When one Cu atom on free-standing pristine monolayer 1T-HfS2 is calculated with HSE06+rVV10 on r2SCAN+rVV10 geometries (remark: not checked against measurements; may not be converged), the cross-layer diffusion barrier starting at the landing site is 2.79 eV. When one Co atom on free-standing single-layer h-BN with a tetravacancy (one N and its three neighbours) having 6 H-terminated rim atoms, one H each is calculated with rev-vdW-DF2 on r2SCAN+rVV10 geometries (remark: not checked against measurements), the cross-layer diffusion barrier starting at the landing site is 0.67 eV.